TiO2:Nd,H (rutile, 1 Nd_Ti + 1 H_i in 8 f.u.), energetically most favorable arrangement found, no external stress, P1 space group, axes of the rutile parent cell with a ≤ b, single-domain fixed-cell response at 0 K by GGA-PBEsol (remark: the same calculation in r2SCAN+rVV10 missed its lab check; the rutile cell is partly reconstructed; the cell is polar, so this may be a frozen ferroelectric's response; undoped rutile TiO2 comes out much too soft) -> average total (electronic + ionic) dielectric constant 45.1, static k-value in the a direction 37.5, zero-frequency dielectric constant for E ∥ b 41.5, static dielectric tensor component ε_cc 56.3
amorphous Si3N4 with 4.3 NH2 and 4.3 NH per nm², HfCl4 adsorbed on a full inhibitor layer of butanal (bound by butanal → C4H8O*; 0.9 per nm²), 1.16 nm² cell by transition-state theory on HSE06-D3(BJ)//r2SCAN+rVV10 (remark: not checked against measurements; one patch of a glass that a learned potential made; the slab has a lower form; with estimated vibrations) -> Arrhenius E_des for intact molecular desorption at 250 °C 2.16 eV, 150 °C rate constant for desorption as the intact molecule, as log10(k/s⁻¹) -7.0, 250 °C rate constant for desorption as the intact molecule, as log10(k/s⁻¹) -2.0, 350 °C rate constant for desorption as the intact molecule, as log10(k/s⁻¹) 1.3